DFT results

r²SCAN gives KC4N3 (Pmmn, no. 59) a formation energy of 0.1 eV/atom.
r2SCAN+rVV10 predicts that La2NCl (R-3m, no. 166) has a formation energy of -1.9 eV/atom.
r2SCAN+rVV10 gives Tl2NaF3 (R3m, no. 160) a formation energy of -2.2 eV/atom.
r²SCAN predicts that Sn4Nb2Sb (P4/mbm, no. 127) has a formation energy of 0.2 eV/atom.
r2SCAN+rVV10 gives ZrTiS6 (Pm) a formation energy of -1.3 eV/atom.
HSE06 gives NaInC2O6 (Pbcn, no. 60) a formation energy of -1.6 eV/atom.
r²SCAN gives AlCuMg (Cmcm, no. 63) a formation energy of -0.2 eV/atom.
r²SCAN gives LiH3As2O7 (C2/m, no. 12) a formation energy of -1.4 eV/atom.
r2SCAN+rVV10 gives Sn2Rb2O3 (C2/c, no. 15) a formation energy of -1.6 eV/atom.
r2SCAN+rVV10 gives Cd2GeSiAs4 (I-4) a formation energy of -0.2 eV/atom.
r²SCAN gives full-Heusler Pd2LiSi a formation energy of -0.7 eV/atom.
r²SCAN gives MgF2 (Pa-3) a formation energy of -3.8 eV/atom. Experimentally, MgF2 (P42/mnm) has a formation enthalpy of -1124.2 kJ/mol (298 K).
r2SCAN+rVV10 predicts that Zn10Cs2P3Br13 (Cm, no. 8) has a formation energy of -1.0 eV/atom.
r²SCAN predicts that LaRhO3 (Pnma) has a formation energy of -2.4 eV/atom.
r2SCAN+rVV10 gives Cd2SnSe4 (I-4) a formation energy of -0.6 eV/atom.
r2SCAN+rVV10 predicts that NiLiKC2 (Cm, no. 8) has a formation energy of 0.1 eV/atom.